orthorhombic inverse perovskite Sr3SiO, (001)-oriented surface, t_film = 14.1 Å by PBEsol => surface energy 0.63 J/m²
CsFeMo2O8 in P-3, neutral Mo vacancy, 36-atom cell, from the pure elements by r2SCAN+rVV10 (remark: not the ground state; doubtful: it includes the strain energy of another functional's geometry) => defect formation energy 11.25 eV